Simulation summary

We ran HSE06 on AlB2 (P6/mmm) (under uniaxial strain of +2.4% in the [11-20] direction) and found that its calculated band gap is 0.00 eV. We ran HSE06 on orthorhombic VInO4 and found that its calculated smallest direct gap is 4.839 eV. We ran HSE06 on EuOH (R-3m) (-3% equibiaxial strain in (0001)) and found that its calculated band gap is 2.49 eV. When NaRbTe (P4/nmm) is calculated with PBEsol, the formation energy is -0.99 eV per atom. When NiPt2CoSi2 (R3m) is calculated with WC, the density of states within about 0.2 eV of the Fermi level is 0.335 states/eV per atom. We ran r2SCAN on Ga8NP7 (P-4m2) and found that its lowest optical phonon at the zone centre (negative if imaginary) is 98.70 cm⁻¹, its mean lattice thermal conductivity at 300 K is 59.99 W/(m K), its lattice thermal conductivity across the c axis at 300 K is 59.29 W/(m K), its lattice thermal conductivity along the c axis at 300 K is 61.40 W/(m K) and its mean lattice thermal conductivity at 300 K with a single isotope of each element is 63.03 W/(m K). When CaClBr (P2_1/m) is calculated with HSE06, the calculated band gap is 6.26 eV. In the lab, unstrained BaSiO3 (orthorhombic, P212121) shows a density of 4.399 g/cm³ (298 K). When BaSiO3 (R-3m) (under uniaxial strain of -3% in the [1-100] direction) is calculated with r2SCAN, the lattice constant a is 5.444 Å, the lattice constant c is 20.01 Å, the density is 6.085 g/cm³, the mean distance to the nearest neighbour is 1.990 Å, the shortest distance from Si to its first shell of neighbours is 1.787 Å and the longest distance from Si to its first shell of neighbours is 1.870 Å. We ran PBEsol on AuScS2 (R-3m) and found that its formation energy is -1.21 eV per atom. When InKS (P2_1/m) (+3% equibiaxial strain in (001)) is calculated with PBEsol (remark: without LO-TO splitting), the highest zone-center phonon is 221 cm⁻¹. When ordered Ba0.5Ca0.5Te (P4/mmm) is calculated with PET-OMat-S (machine-learned potential), the formation energy is -1.64 eV per atom. When Hg4CdMg2S7 (R3m) (+1.5% equibiaxial strain in (0001)) is calculated with PET-MAD-S 1.6+D3(BJ) (machine-learned potential), the energy relative to the unstrained cell is 3.027 meV/atom and the mean in-plane stress, positive in tension is 1.318 GPa. We ran HISS+SOC on NiZnNbTa (P4mm) and found that its density of states within about 0.2 eV of the Fermi level is 0.624 states/eV per atom and its mean Fermi velocity is 4.248 10⁵ m/s. When GaPtW6 (Pm-3) is calculated with HISS+SOC, the calculated band gap is 0.00 eV. We ran HSE06 on PdRb2F5 (P4/mmm) (P = 7.5 GPa) and found that its lowest optical phonon at the zone centre (negative if imaginary) is 73.49 cm⁻¹. We ran HSE12s+SOC on NiTe (R-3m) (under uniaxial strain of -1% in the [1-100] direction) and found that its calculated band gap is 0.00 eV.